DFT results

quartz (silica) (P3_221, no. 154), O-site vacancy, net spin 0 μB at charge 0 and 1 μB at charge -1
functional: HISS
remark: the same atoms are lower as another defect; such values missed their lab check
E(q = 0, Req of q = -1) − E(q = 0, Req of q = 0): 2.00 eV
mean number of phonons emitted (Huang–Rhys factor) on relaxing in charge state 0 from the charge -1 geometry: 64
effective harmonic phonon energy of the q = 0 potential energy curve in the 0/-1 configuration coordinate diagram: 27 meV
effective harmonic phonon energy of the q = -1 potential energy curve in the 0/-1 configuration coordinate diagram: 29 meV
luminescence band width at 0 K for capture of a hole by the defect with charge -1: 0.67 eV

CH2NH adsorbed on Si-terminated TiSi(210) (axes b < c < a)
functional: optB88-vdW//rev-vdW-DF2
remark: the same calculation in rev-vdW-DF2 missed its lab check on binding energies
Gibbs adsorption energy within the harmonic approximation at 200 °C and 10 Pa: -0.26 eV
Gibbs adsorption energy within the harmonic approximation at 300 °C and 10 Pa: 0.02 eV
Gibbs adsorption energy within the harmonic approximation at 400 °C and 10 Pa: 0.29 eV

gas-phase dissociative ionization e⁻ + PHEt → PEt⁺ + H + 2 e⁻
functional: ωB97M-V//ωB97X-D3(BJ)
remark: not checked against measurements
0 K thermochemical limit for the reaction: 11.23 eV

InGaZnO4 (R3m) with La on 25% of the Zn sites (3.1×10²¹ cm⁻³), crystal with Ga and Zn in separate layers, periodic array of neutral dopants, at the undoped r2SCAN lattice, no spin-orbit coupling
functional: TASK on r2SCAN geometries
remark: not checked against measurements; the valence band edge is ill-defined
doping shift ΔEv of the lowest-energy component of the split VB edge: -1.136 eV
spectral weight of the lowest VBM-derived level: 8 %
energy of the second-lowest VBM-derived level in the doped crystal relative to the undoped VBM: -0.962 eV
Bloch spectral weight of the second level of the split VBM in order of increasing energy: 15 %
shift on doping of the third-lowest level into which the valence band edge splits: -0.569 eV
spectral weight of the third-lowest level into which the valence band edge splits: 45 %